- BaCu₂O₃ (space group #65), +0.5% (001) biaxial strain: SevenNet-0 (machine-learned potential) strain energy 0.725 meV per atom, ⟨σ∥⟩ (tension positive) 1.490 GPa
- ordered In₀.₆₂₅Ga₀.₂₅Al₀.₁₂₅N (space group #156), shear strain of +2.25% between the [1-100] and [11-20] directions: PBEsol strain energy 1.436 meV per atom, stress in shear 1.487 GPa
- Br₃FH₂Sc₂ (space group #156), shear strain of +4.5% between the [11-20] and [0001] directions: BEEF-vdW strain energy 0.386 meV per atom, stress in shear 0.149 GPa
- 4H-Ge (space group P63/mmc), +1.5% shear strain between [0001] and [11-20]: r2SCAN strain energy 0.768 meV per atom, stress in shear 0.703 GPa